Computed values

Compound & Theory & Band offset VBM(SrO) − VBM(Sr3GeO) [eV] & Band offset CBM(SrO) − CBM(Sr3GeO) [eV] \\
\hline
SrO(100) on Sr3GeO(010) & r2SCAN+rVV10 with HSE06 band edges & -3.40 & 0.713 \\